{"compound": "VRu3", "space_group": "P63/mmc", "method": "r²SCAN", "E_form [eV atom⁻¹]": -0.12}